Simulation summary

* PS2 [C2/m, #12]: r2SCAN+D3(BJ) density 2.762 g/cm³, mean distance to the nearest neighbour 2.082 Å, lattice constant a 12.98 Å, lattice constant b 3.525 Å, lattice constant c 5.424 Å, β of the conventional cell 112.9 °
* Y2Si [R-3m, #166]: DFT (r2SCAN) density 3.775 g/cm³, mean distance to the nearest neighbour 2.844 Å, lattice constant a 4.122 Å, lattice constant c 18.46 Å, mean distance from the Si site to its 6 nearest neighbours 2.844 Å